Formula	Symmetry	Functional	Result
NaSrAu4	P6/mmm	DFT (PBEsol)	crystal density 11.21 g cm⁻³; electronic DOS g(EF) 0.27 per eV per atom
Pb2Bi2O4S	C2/m	DFT (PBE)	crystal density 8.28 g cm⁻³; energy above the convex hull of competing phases 26 meV/atom; cohesive energy of the solid 3.95 eV atom⁻¹